When a germanium interstitial (Ge<sub>i</sub>) in elemental silicon (charge +1, spin 1/2, about C3v symmetry, nucleus: Si with 4 Si at 2.35 to 2.38 Å, 5.09 Å from the atom with the most spin) is calculated with DFT-HSE06 (remark: this charge is never the stable one; probably depends on the cell's size), the Voronoi spin population of the atom is 0.032 electrons, the PAW-sphere s spin population of the atom is 0.003 electrons and the p-orbital spin population in the atom's PAW sphere is 0.011 electrons. When a nickel-for-silicon substitution (Ni<sub>Si</sub>) in 4H-carborundum (P6<sub>3</sub>mc) (4H polytype, charge +1, spin 1/2, on the hexagonal site of Si, about Cs symmetry, nucleus: Ni with 4 C at 1.92 to 1.94 Å, part of the defect and with the most spin) is calculated with DFT-HSE06, the Voronoi spin population of the atom is 0.784 electrons, the PAW-sphere s spin population of the atom is 0.003 electrons, the p-orbital spin population in the atom's PAW sphere is 0.033 electrons and the d-orbital spin population in the atom's PAW sphere is 0.693 electrons. When an oxygen divacancy (V<sub>O</sub>–V<sub>O</sub>) in monoclinic hafnium(IV) oxide (P2<sub>1</sub>/c) (charge -3, spin 1/2, on the O site with 4 Hf at a mean 2.20 Å and the O site with 4 Hf at a mean 2.20 Å, about Ci symmetry, nucleus: Hf with 6 O at 2.07 to 2.28 Å, with the most spin, mean of 2 alike) is calculated with DFT-HSE06, the Voronoi spin population of the atom is 0.147 electrons, the PAW-sphere s spin population of the atom is 0.001 electrons, the p-orbital spin population in the atom's PAW sphere is 0.002 electrons and the d-orbital spin population in the atom's PAW sphere is 0.106 electrons.